formula	symmetry	case	functional	remark	density of states within about 0.2 eV of the Fermi level [states/eV per atom]
MgNi2P	Pnma	(100) surface, 12.8 Å film	PBE	-	0.410
Janus PtSSe	-	-	LDA	doubtful	0.170
Pd (001)	-	11.7-Å-thick slab	LDA	-	2.202
Zr3NbC4 (11-20)	R-3m, no. 166	8.2-Å-thick slab	r²SCAN	-	0.277